Computed values

SrCaTe4 [P4/nbm]
functional: BLYP+D3
remark: doubtful: it includes the strain energy of another functional's geometry
formation enthalpy: -1.19 eV atom⁻¹

intermetallic Ti2FeNi9 [P4/mmm]
functional: r²SCAN+rVV10
remark: doubtful: it includes the strain energy of another functional's geometry
formation enthalpy: -0.34 eV atom⁻¹

intermetallic La2Li3AlPb4 [P-4m2]
functional: PET-OMat-S (machine-learned potential)
formation enthalpy: -0.43 eV atom⁻¹

UMn2 [Imma]
functional: SevenNet-0 (machine-learned potential)
formation enthalpy: -0.10 eV atom⁻¹

intermetallic Li3MgW2Pd18 [I4mm]
functional: PBEsol
formation enthalpy: -0.24 eV atom⁻¹

intermetallic Ir4HgAl3 [P4/mmm]
functional: PBEsol
formation enthalpy: -0.49 eV atom⁻¹

Mo2Nb2CN2 [Imm2]
functional: PBEsol
formation enthalpy: -0.64 eV atom⁻¹

magnesium palladium oxide Mg2PdO4 [Cmmm]
functional: PBEsol
formation enthalpy: -1.88 eV atom⁻¹

Pt4TiSSe9 [P3m1]
functional: HSE06
remark: doubtful: it includes the strain energy of another functional's geometry
formation enthalpy: -0.65 eV atom⁻¹

intermetallic WIr5 [Amm2]
functional: r²SCAN
formation enthalpy: -0.16 eV atom⁻¹

Sr3Mg4La [P4/mmm]
functional: r²SCAN
formation enthalpy: -0.06 eV atom⁻¹

intermetallic TlGa2 [I4/mmm]
functional: HSE06
remark: doubtful: it relaxed to a cell whose proportions differ from the given one's by over 8%
formation enthalpy: 0.12 eV atom⁻¹

intermetallic Pt2Cu3Au3 [P2/m]
functional: SCAN
remark: doubtful: it includes the strain energy of another functional's geometry
formation enthalpy: -0.07 eV atom⁻¹

ZrTl2Ga [I4/mmm]
functional: OFR2
formation enthalpy: -0.07 eV atom⁻¹

ZnCu2GeTe3Se [P1], ordering with P1 symmetry, 42% of pairs unlike
functional: BEEF-vdW
remark: doubtful: it includes the strain energy of another functional's geometry
formation enthalpy: -0.20 eV atom⁻¹

Mg3SSe2 [P3m1]
functional: PET-OMAD-S (machine-learned potential)
formation enthalpy: -1.28 eV atom⁻¹